Calculated properties

r²SCAN predicts that O₇Ru₂Y₂ (Fd3̄m, No. 227) (remark: the magnetic order is undecided) has a net magnetic moment μ of 0.00 μB/atom. r2SCAN+rVV10 predicts that AsSb₃Sn₂Zn₂ (C2, No. 5) has a calculated E_g^dir of 0.14 eV. r²SCAN predicts that CCrGeV (P3̄m1, No. 164) has a rigidity modulus of 102 GPa and an elastic modulus of 255 GPa. r2SCAN+rVV10 predicts that CsHoS2 (R-3m) has a crystal density of 5.32 g/cm³ and a formation energy with respect to competing phases of -102 meV per atom. r²SCAN gives a neutral Zn vacancy in zinc-blende ZnSe (F-43m) a total magnetic moment change ΔM upon vacancy formation of 0.00 μ_B. r²SCAN predicts that the dilute limit of Ir doping in CV₂ (Pbcn, No. 60) has a solution energy of Ir of 0.21 eV, an Ir dissolution enthalpy under solute-saturated conditions of 1.58 eV and a V(cell with one Ir solute) − V(pristine cell) of 0.3 Å3. r²SCAN predicts that ScMo (Fd-3m) has a formation energy of 0.18 eV/atom. r²SCAN gives clinopyroxene ZnSiO3 (C2/c) a rigidity modulus of 52 GPa and an elastic modulus of 130 GPa. r2SCAN+rVV10 predicts that Mg3Se2S (Cc) has a net magnetic moment μ of 0.00 μB/atom. r²SCAN predicts that Al₂Ir₃Ta (P4/mmm, No. 123) has a formation energy of -0.96 eV/atom. r²SCAN predicts that Zr3SnO7 (P21/m) has a formation energy of -3.19 eV/atom. HSE predicts that β-B₄O₇Sn has a calculated E_g^dir of 5.42 eV, a crystal density of 4.45 g/cm³ and a formation energy with respect to competing phases of 10 meV per atom. When B4O7Sn (Pmn21) is measured, the density is 4.44 g/cm³ (β, calculated from X-ray cell).